Computed values

Compound; Case; Theory; Remark; Result
H-capped In0.5Ga0.5P(001)-(2×2); "band of the rock of CH3 bonded to Zn (2 modes per cell) at the reacting site after the step Zn(CH3)2(g) + H* → ZnCH3* + CH4(g) (at a surface P atom; with one H on each dimer), slab model with a cell area of 1.3 nm²"; PBEsol; "not checked against measurements; the product may have lower forms; rough, from few k-points"; IIR per cell (in-plane, x + y) 72 km/mol
pristine β-Ga2O3(010); band of the Si-O stretch of O bonded to two Ga and Si (one mode per cell) at the reacting site after the step SiMe3(NMe2) → SiMe3* + NMe2*, slab model with a cell area of 1.4 nm²; rev-vdW-DF2; "not checked against measurements; the product may have lower forms"; infrared band strength per cell for out-of-plane polarisation 28 km/mol
H-terminated Si(100)-(2×1) (one H per dimer atom); band of the bend of SiH bonded to three Si (10 modes per cell) at the reacting site before the step Si-H* + MoCl5 → Si-MoCl4* + HCl, slab model with a cell area of 1.2 nm²; r2SCAN+rVV10; not checked against measurements; infrared band strength per cell for out-of-plane polarisation 1.1 km/mol
SiO2(101) (α-cristobalite, 4.9 single silanols/nm²); "band of the Mo-O stretch of OH bonded to Mo (mixed with the torsion of OH bonded to Mo; 2 modes per cell) at the reacting site after the step O-MoOCl3* + H2O → O-MoOCl2(OH)* + HCl (earlier: MoOCl4 binds at O-H and loses Cl as HCl), slab model with a cell area of 1.6 nm²"; PBEsol; "not checked against measurements; the product may have lower forms; less sure, as it couples to atoms that were held"; infrared band strength per cell for out-of-plane polarisation 8.7 km/mol
clean hexagonal La2O3(0001); "band of the C-H stretch of CH3 bonded to N (the 3rd highest in wavenumber of 3 such; one mode per cell) at the reacting site after the step SiMe3(NMe2) → SiMe3* + NMe2*, slab model with a cell area of 1.2 nm²"; PBEsol; "not checked against measurements; the product may have lower forms"; infrared band strength per cell for out-of-plane polarisation 4.8 km/mol
a-InGaZnO4 with 6.9 surface OH sites per nm²; "band of the bend of OH bonded to In and Zn (the higher in wavenumber of 2 such; one mode per cell) at the reacting site after the step O-H* + O-SiH2(NHtBu)* → (O)2SiH2* + tBuNH2 (earlier: SiH2(NHtBu)2 binds at O-H and loses NHtBu as tBuNH2), slab model with a cell area of 1.2 nm²"; r2SCAN+rVV10; "not checked against measurements; one small patch, and a learned potential made the glass; the product may have lower forms"; infrared band strength per cell for out-of-plane polarisation 1.0 km/mol
H2S-covered zinc-blende ZnS(110) (one molecule per topmost Zn, degree of dissociation into SH and H equal to 1/3); band of the less bonded S-H stretch of hydrogen-bonded SH2 bonded to Zn (one mode per cell), slab model with a cell area of 1.2 nm²; PBEsol; "not checked against measurements; rough, from few k-points"; IIR per cell (in-plane, x + y) 440 km/mol
OH/H-terminated AlN(10-10) (one OH on each surface Al, one H on each surface N); band of the O-H stretch of weakly hydrogen-bonded OH bonded to Al (one mode per cell) at the reacting site after the step O-H* + SiMe3(NMe2) → O-SiMe3* + HNMe2, slab model with a cell area of 0.9 nm²; r2SCAN+rVV10; "not checked against measurements; the product may have lower forms"; infrared band strength per cell for out-of-plane polarisation 62 km/mol
H-terminated Ge(100)-(2×1) (one H per dimer atom); "band of the C-C stretch of CH3 bonded to C (mixed with the rock of CH3 bonded to C; N-C stretch of CH2 bonded to C and N; the lower in wavenumber of 2 such; 3 modes per cell) at the reacting site after the step Ge-H* + Hf(NEtMe)4 → Ge-Hf(NEtMe)3* + HNEtMe, slab model with a cell area of 1.3 nm²"; PBEsol; "not checked against measurements; the product may have lower forms; rough, from few k-points"; IIR per cell (in-plane, x + y) 100 km/mol
pristine m-HfO2(-111) surface; "band of the Si-O stretch of O bonded to two Hf and Si (mixed with the skeletal bend at Si bonded to three C and O; one mode per cell) at the reacting site after the step SiMe3Cl → SiMe3* + Cl*, slab model with a cell area of 1.3 nm²"; r2SCAN+rVV10; "not checked against measurements; the product may have lower forms"; infrared band strength per cell for out-of-plane polarisation 180 km/mol
Ru(0001) (clean); band of the symmetric N-C stretch of CH3 bonded to N (4 modes per cell) at the reacting site after the step Hf(NMe2)4 → Hf(NMe2)3* + NMe2*, slab model with a cell area of 1.0 nm²; PBEsol; "not checked against measurements; the product may have lower forms"; infrared band strength per cell for out-of-plane polarisation 39 km/mol
amorphous Si3N4 with 4.3 NH2 and 4.3 NH per nm²; band of the scissor of NH2 bonded to Si (4 modes per cell) at the reacting site after the step N-H* + SiMe3(NMe2) → N-SiMe3* + HNMe2, 1.2 nm² cell; PBEsol; "not checked against measurements; one small patch, and a learned potential made the glass; the product may have lower forms; rough, from few k-points"; IIR per cell (in-plane, x + y) 110 km/mol
Al2O3(0001) (α phase, bare surface); "band of the Si-O stretch of O bonded to three Al and Si (mixed with the symmetric Al-O stretch of O bonded to three Al and Si; one mode per cell) at the reacting site after the step SiMe2(NMe2)2 → SiMe2(NMe2)* + NMe2*, slab model with a cell area of 1.4 nm²"; r2SCAN+rVV10; "not checked against measurements; other bonds also changed, which the equation doesn't show; the product may have lower forms"; infrared band strength per cell for out-of-plane polarisation 85 km/mol
Ir(111) (clean); "band of the skeletal bend at Si bonded to three F and Ir (mixed with the Ir-Si stretch of Si bonded to three F and Ir; the higher in wavenumber of 2 such; one mode per cell) at the reacting site before the step F* + SiF3* → SiF4 (earlier: SiF4 dissociates at its bond to F), slab model with a cell area of 1.0 nm²"; r2SCAN+rVV10; not checked against measurements; infrared band strength per cell for out-of-plane polarisation 57 km/mol
pristine m-ZrO2(-111) surface; "band of the rock of CH3 bonded to Si (the higher in wavenumber of 2 such; 3 modes per cell) at the reacting site after the step SiMe3(NMe2) → SiMe3* + NMe2*, slab model with a cell area of 1.3 nm²"; r2SCAN+rVV10; "not checked against measurements; the product may have lower forms"; infrared band strength per cell for out-of-plane polarisation 6.3 km/mol